Task: estimate the optB88-vdW//rev-vdW-DF2 result for the reaction SiH2OC(CH3)(CHC(CH3)(O))* → SiHOC(CH3)(CHC(CH3)(O))* + H* on Mo(110) (remark: not checked against measurements).
Answer: reaction energy (each species adsorbed separately) -0.22 eV